DFT results

MnCoSSe in P-6m2
functional: MACE-MPA-0 (machine-learned potential)
atomic volume: 15.9 Å³ per atom